First-principles data

r2SCAN on r2SCAN+rVV10 geometries run on Ru(0001), with a quarter layer of O in hcp hollows (2×2), Cl atom (bonded to W, and to Ru of the surface; one of 2 alike) of intact adsorbed WCl5, coverage 0.99 per nm² finished: ground-state Bader charge of Cl = -0.51 e, final-state partial charge on Cl from Bader analysis, including the charge of the core hole = 0.00 e, gain in QTAIM electron population of the adsorbate due to the core hole (exaggerates the charge transfer) = 0.72
RPBE//rev-vdW-DF2 run on CH3 adsorbed on Al/Ru-terminated RuAl(110) (remark: the same calculation in rev-vdW-DF2 missed its lab check on binding energies) finished: adsorption free energy in the harmonic approximation at 200 °C and 10 Pa = -0.37 eV, adsorption free energy in the harmonic approximation at 300 °C and 10 Pa = -0.12 eV, adsorption free energy in the harmonic approximation at 400 °C and 10 Pa = 0.12 eV
PBEsol ΔSCF on r2SCAN+rVV10 geometries run on bare InP(110) surface, In atom (in C2H6In; bonded to 2 C, and to 2 P of the surface) of the adsorbed product of the step InMe3 → InMe2* + Me*, adsorbate coverage of 0.68 per nm² (remark: not checked against measurements; the product may have lower forms) finished: In 3d5/2 chemical shift with respect to In bonded to 3 C in trimethylindium (TMI) vapor = -1.23 eV
RPBE run on lone Hf adatom on stepped Ir(111) at the B step (triangular microfacet) (remark: the same calculation in r2SCAN+rVV10 missed its lab check on barriers) finished: terrace hopping barrier, upper terrace = 0.398 eV, barrier to adatom hopping along the ascending step edge, on the lower terrace side = 0.596 eV, E_hop for descent over the step (from the upper edge) = 0.837 eV, Schwoebel barrier for hopping over the step edge (descent saddle less terrace saddle) = 0.536 eV, interlayer diffusion barrier by the exchange (push-out) mechanism, from the upper step edge = 0.656 eV, ΔEES for the exchange mechanism, ETS(descent) − ETS(terrace) = 0.355 eV
LAK on r2SCAN geometries run on amorphous In-Ga-Zn-O (In:Ga:Zn = 1:3:6), O atom (bonded to 1 In, 1 Ga and 1 Zn; 2.84 Å from the defect) at an O vacancy with one H 2.9 Å away (charge -1; as H on metal; the missing O was bonded to 1 Ga and 2 Zn; the metals nearest to the vacant site are Ga at 1.5 Å, Zn at 1.7 Å, Zn at 1.8 Å, Zn at 2.7 Å and Ga at 3.3 Å) (remark: such values missed their lab check; a learned potential made the glass; metals trap two of the electrons, and in HSE06 such forms are almost never as stable as charge +1) finished: NQCC C_Q for ¹⁷O = 4.48 MHz
r²SCAN run on Ti2AlN [P63/mmc, no. 194], cleavage fracture on (10-10) planes, MAX-phase structure, a corrugated cut whose sides interlock by 0.86 Å, with Al outermost on both sides (remark: this cut was chosen for its relaxed work, and a flat one may break fewer bonds) finished: cohesive stress at a rigid separation of 0.15 Å = 17.7 GPa, cohesive stress at a rigid separation of 0.3 Å = 26.8 GPa, cohesive stress at a rigid separation of 0.45 Å = 30.1 GPa, cohesive stress at a rigid separation of 0.5 Å = 30.3 GPa, cohesive stress at a rigid separation of 0.6 Å = 29.6 GPa, cohesive stress at a rigid separation of 0.8 Å = 25.8 GPa
HSE run on substitutional C on an O site with added F near the amorphous Al2O3/amorphous InGaZnO4 interface, within non-crystalline InGaZnO4, 6.3 Å from interface no. 2 (remark: one site in one model; shallow levels aren't counted; includes a wider rearrangement of the stack; its depth differs with its charge) finished: stable charge state at the VBM of amorphous InGaZnO4 = 5 e
r²SCAN run on amorphous In-Ga oxide (In:Ga = 1:5), O atom (bonded to 3 Ga at 1.84 to 1.95 Å) (the higher in coupling of 2 such), defect-free, quenched sample 7 (remark: such values missed their lab check; a learned potential made the glass) finished: NQCC C_Q for ¹⁷O = 5.37 MHz, η (EFG) = 0.20
HSE06 ΔSCF on r2SCAN+rVV10 geometries run on OH-terminated α-cristobalite SiO2(101) bearing 4.9 single Si–OH groups per square nanometer, O atom (in ClH2NOV; bonded to V; accepting 2 H bonds from O) of the adsorbed product of the step O-VOCl2* + NH3 → O-VOCl(NH2)* + HCl (earlier: VOCl3 binds at O-H and loses Cl as HCl), adsorbate coverage of 0.61 per nm² (remark: its lab check passed, but had no case like this; the product may have lower forms) finished: O 1s binding energy (referenced to the vacuum level of the adsorbate-free surface, calibrated to one measured line) = 537.41 eV, EB(O 1s) − EB(substrate O 1s) = -0.54 eV
optB88-vdW//rev-vdW-DF2 run on adsorbed SiH(CH3)3 on Mo(110) with preadsorbed CH3 at 7.1 per nm², A = 1.12 nm² (remark: the same calculation in rev-vdW-DF2 missed its lab check on clean surfaces; an adsorbed state may be short-lived; it may split as it lands) finished: change in E_ads with respect to the pristine surface (positive = less strongly bound) = 0.04 eV
transition-state theory on r2SCAN+rVV10 with PBEsol's prefactor run on single Cr atom adsorbed at an A-type, square-microfaceted step of Pt(111) (remark: this method missed its lab check on barriers; the slab's magnetism may be an artefact) finished: k_terrace per path for hopping (T = 25 °C) = 9e+09 s⁻¹, k_terrace per path for hopping (T = 100 °C) = 2.8e+10 s⁻¹, k_terrace per path for hopping (T = 250 °C) = 1e+11 s⁻¹
r²SCAN run on substitutional Cl at the O site in a-InGaZnO with In:Ga:Zn = 1:1:2, O site, original bond lengths 1.90 Å (Ga), 2.08 Å (Zn), 2.09 Å (In), 2.25 Å (Zn) (remark: a learned potential made the glass; not checked against measurements; one site in one model; one of its charges may have a lower form; a lower form exists; includes a lasting rearrangement of the glass; in a larger cell the conduction band may take its electrons) finished: transition level (+/−) below Ec = -0.74 eV